Simulation summary

Within MACE-MPA-0 (machine-learned potential), rutile SnO2 (P42/mnm) (+2% biaxial strain in the (001) plane, other dimensions held) is found to have an energy relative to the unstrained cell of 10.48 meV/atom and a mean in-plane stress, positive in tension of 6.340 GPa.
Ge5C3 (P-43m) was studied in PW91, where its calculated band gap equals 0.00 eV.
K2BiSbO6 (R3) was studied in PBE0@PBE, where its calculated smallest direct gap equals 3.652 eV.
Within DFT (PBE), YAl2N3 (P-3m1) (fixed YSc2N3 cell) is found to have a mean distance to the nearest neighbour of 2.292 Å and a mean distance from the Al site to its 6 nearest neighbours of 2.269 Å.
TiSi (Cmmm) (input structure: Cmmm, No. 65) was studied in TPSS, where its density of states within about 0.2 eV of the Fermi level equals 0.553 states/eV per atom.
PbRuO3 (R3m) was studied in DFT (PBE), where its volume equals 12.8 Å³ per atom.
Within DFT (PBEsol), Ag3SBr (R3) is found to have a mean electron effective mass of 0.21 electron masses.
BaSr2Ti2SnO9 (P3m1) (+1% isotropic strain within the (11-20) plane) was studied in DFT (PBE), where its energy relative to the unstrained cell equals 1.992 meV/atom and its mean in-plane stress, positive in tension equals 2.541 GPa.